Simulation summary

We ran LAK on r2SCAN geometries on a Zn atom (bonded to 4 O; 3.61 Å from the defect) at interstitial H (charge -1; as H on metal; nearest metals Ga at 1.6 Å, Ga at 1.6 Å, Ga at 2.9 Å, Ga at 3.0 Å and Ga at 3.3 Å) in amorphous Ga-Zn oxide (Ga:Zn = 5:1) (remark: such values missed their lab check; a learned potential made the glass; usually not the lowest form at this charge) and found that its ⁶⁷Zn quadrupole coupling constant (C_Q) is 26.6 MHz.
When Ge3N4 in P6_3/m (β-Si3N4-type structure, in tension along [0001], other stresses relaxed) is calculated with r2SCAN meta-GGA, the strain energy at 15% tensile strain is 242.1 meV per atom, the strain energy at 17.5% tensile strain is 308.2 meV per atom, the strain energy at 20% tensile strain is 375.7 meV per atom, the strain energy at 22.5% tensile strain is 442.7 meV per atom and the strain energy at 25% tensile strain is 507.2 meV per atom.
We ran r2SCAN molecular dynamics on one impact of a neutral 25 eV Br atom on rearranged a-Si3N4 + F + NH system (incident along the normal, on a line that passes 1.77 Å from H 0.7 Å above the top and 1.30 Å from N at the top, slab at 0 K, depths below the host's highest atom, negative above it) (remark: one trajectory, not a mean; a learned potential made the glass) and found that its projectile depth d(t = 47.3 fs) is -0.06 Å, its projectile depth d(t = 67.6 fs) is 0.43 Å, its projectile depth d(t = 148 fs) is 0.76 Å, its projectile depth d(t = 269.7 fs) is -0.73 Å, its projectile depth d(t = 390.7 fs) is -2.04 Å and its projectile depth d(t = 470.8 fs) is -2.75 Å.
We ran r2SCAN meta-GGA on cerium-doped HfO2 in the polar Pca2_1 phase, Ce on 12.5% of cation sites ((001) film at 0% biaxial strain, one quasi-random Hf28Ce4O64 cell, uniform polarization reversal with oxygen crossing the cation planes, through Pbcm) (remark: the same calculation in r2SCAN+rVV10 missed its lab check; real films switch at far lower fields) and found that its ideal coercive field from the steepest point of the switching energy profile, forward is 17.0 MV/cm and its E_c (intrinsic, max. path slope, backward) is 17.0 MV/cm.
We ran DFT (PBEsol) on the band of the rock of CH3 bonded to C (mixed with the C-C stretch of CH3 bonded to C; the 3rd highest in wavenumber of 5 such; 6 modes per cell) at the reacting site after the step O-H* + Hf(OiPr)4 → O-Hf(OiPr)3* + iPrOH on (101) surface of α-cristobalite SiO2 with 4.9 Q³ silanols/nm² (1.6 nm² cell) (remark: not checked against measurements; another conformer than in r2SCAN+rVV10; the product may have lower forms; rough, from few k-points) and found that its absolute IR intensity A per cell (E ∥ surface, both directions summed) is 25 km/mol.
When a lattice O atom given an initial recoil energy in HfO2 (monoclinic baddeleyite structure, axes a < b < c, β = 99°, bonded to 3 Hf, 192-atom cell at 0 K, kicked about 3° off [-100], 59° from pointing at a bonded neighbour, on a line that passes 1.0 Å from the Hf atom 3.4 Å ahead) is calculated with r2SCAN molecular dynamics (remark: this method missed its lab check in oxides; the pseudopotentials are a few % off in the closest collision; from the kinematics of one head-on collision with a free atom), the threshold H ion energy for any lasting displacement damage is 184 eV, the threshold He ion energy for any lasting displacement damage is 64.0 eV, the threshold B ion energy for any lasting displacement damage is 42.6 eV, the threshold F ion energy for any lasting displacement damage is 41.3 eV, the threshold Ar ion energy for any lasting displacement damage is 50.2 eV and the threshold As ion energy for any lasting displacement damage is 70.7 eV.
When an Y(La)-O(i) pair in hexagonal La2O3 in P-3m1 (in its lowest form at each charge) is calculated with DD-r2SCAN (remark: not checked against measurements), the lowest principal elastic dipole moment at charge +2 and E_F = E_v (positive sign: defect expands the lattice) is 10.7 eV, the intermediate principal double-force moment of the defect (elastic dipole, positive = expansive), charge +2, Fermi level at the top of the valence band is 11.0 eV and the P_max(q = +2, E_F = E_VBM), largest eigenvalue of the elastic dipole tensor (positive = expansion) is 13.4 eV.
We ran PBEsol on r2SCAN geometries on diffusion of interstitial Co in HfB2 in P6/mmm (remark: not checked against measurements; may not be converged with the cell's size) and found that its solution energy at the highest saddle point, relative to bulk Co is 8.18 eV.
We ran rev-vdW-DF2//r2SCAN+rVV10 on AlN(0001) (0.75 ML OH and 0.25 ML H2O filling the Al top sites) + 8.0 HCl adsorbed per nm² (1.00 nm² cell) (remark: a rebuilt layer, which a real surface needn't reach; the polar slab has an unscreened field; the starting surface has a lower form) and found that its change in vacuum level on surface modification, aligned to the potential in the slab interior is 1.45 eV.
We ran optB88-vdW//rev-vdW-DF2 on the reaction MoHCp(CO)3* → MoCp(CO)3* + H* on Mo(110) precovered with 9.1 NH per nm² (1.75 nm² cell) (remark: the same calculation in rev-vdW-DF2 missed its lab check on clean surfaces' barriers; the layer has a lower arrangement that the search missed; no saddle was found on the path) and found that its highest energy on the proposed pathway, relative to the vapour-phase reactant is -3.67 eV and its E_max(covered) − E_max(clean) along the proposed path, each referenced to the gas is 1.55 eV.
We ran r2SCAN meta-GGA on an O atom (bonded to 1 In and 2 Ga; 2.54 Å from the defect) at an O vacancy holding two H (charge 0; as two H on metals; the missing O was bonded to 2 In and 1 Ga; nearest metals Ga at 1.9 Å, Ga at 2.7 Å, In at 2.9 Å, Ga at 3.2 Å and In at 3.3 Å) in amorphous In-Ga oxide (In:Ga = 1:2) (remark: not checked against measurements; a learned potential made the glass; with the core hole its sign may differ) and found that its initial-state ΔBE(O 1s) vs. the O mean in the defect-free film is -0.33 eV and its O 1s binding energy shift in the initial-state approximation, relative to the same atom without the defect is -0.17 eV.
When the reaction Ga(C2H5)2* → GaC2H5* + H* + C2H4(g) (β-hydride elimination; the group's β H atom goes to a surface Ge atom that is three or more bonds from its site) at the two atoms of one dimer (Ge-Ga(C2H5)2 and Ge-H) on otherwise clean Ge(001)-(2×1) surface (2.56 nm² cell) is calculated with RPBE//r2SCAN+rVV10 (remark: not checked against measurements; the surface rearranged as it relaxed), the reaction energy to the separated products is 0.43 eV, the energy change of reaction up to the adsorbed products is 0.43 eV and the ΔE_des of the gaseous product is 0.00 eV.